First-principles data

| Compound | Symmetry | System | Functional | Remark | Result |
|---|---|---|---|---|---|
| AgHgSBr | Pmma, orthorhombic | phosphorus replacing sulfur (PS), 1 in 8 | PET-OMAD-S (machine-learned potential) | doubtful: it relaxed to a cell whose proportions differ from the given one's by over 8% | substitution energy 0.9 eV |
| ZrPd4Zn5 | P4/mmm, tetragonal | neutral palladium vacancy (VPd) (next to 5 Pd, 8 Zn and 1 Zr), 40-atom cell, from the pure elements | LDA | doubtful: it includes the strain energy of another functional's geometry | defect formation energy 2.1 eV |
| Cu3Nb2O8 | P-1 | Be substituting for Cu (site 1 of 2), 1 in 6 | r²SCAN | not the ground state | substitution energy -3.1 eV |
| Fe9Ge (010) surface | C2/m, monoclinic | 7.9 Å film | PBEsol | - | surface energy 2.6 J/m2 |
| Sc4HfAl2 (0001) surface | R-3m, rhombohedral | 7.3 Å film | r2SCAN+SOC | - | surface energy 1.3 J/m2 |
| TlCr5S8 | C2/m | neutral S vacancy (site 1 of 4), 28-atom cell | B3LYP | not the ground state | net spin moment of the cell 32 μB; largest spin moment on one atom 3.283 μB |
| Zr3Ta2C5 | - | slab model of the (100) surface, about 14 Å thick ({211} on the underlying cubic axes), with Cr for the outermost Ta | PBEsol | - | work function 5.1 eV |
| MgCdZnSe3 | Imm2, orthorhombic | - | PBEsol | - | lattice constant a 4.148 Å; lattice constant b 4.155 Å; lattice constant c 17.76 Å; density 4.762 g/cm³; mean distance to the nearest neighbour 2.523 Å; mean distance from Se to its 4 nearest neighbours 2.551 Å |
| SrO2 (strontium dioxide) | Immm, orthorhombic | (010)-oriented surface, 10.9 Å film | r2SCAN+rVV10 | - | ionization energy 3.9 eV |
| Au2SiO3 | Cc, monoclinic | - | evGW0@PBEsol | - | computed band gap 2.4 eV |
| Al5P2AsSb2 | Imm2, orthorhombic | - | SevenNet-0 (machine-learned potential) | - | shear modulus (Hill average) 25.94 GPa; Young's modulus (Hill average) 68.64 GPa; Poisson's ratio (Hill average) 0.323; Vickers hardness (empirical estimate) 3.918 GPa; longitudinal speed of sound in a polycrystal 5.323 km/s; transverse speed of sound in a polycrystal 2.723 km/s |
| Ta7Mo | - | slab model of the (100) surface, about 9 Å thick ({110} on the underlying cubic axes), with Mn for the outermost Mo | HSE06 | - | density of states within about 0.2 eV of the Fermi level 0.798 states/eV per atom |